r2SCAN+rVV10 run on t-HfO2 (101) slab in vacuum (P42/nmc, 6 cation layers), indexed on a 3.6 × 3.6 × 5.2 Å cell, with 2 H2O taken up on each face, doped with 2 N for O and 1 O vacancy per 45 Å² cell, dopants in the second cation layer at the face with the lower vacuum level before doping (remark: not checked against measurements; includes the doped film's leaving its phase) finished: mean number of cations bound to N = 4, mean bond length of N = 2.110 Å, mean Bader charge of N = -1.67 e, shortest distance from O vacancy to N = 3.52 Å, shortest distance from N to N = 2.72 Å, mean change in the bond vectors far from the dopants = 0.25 Å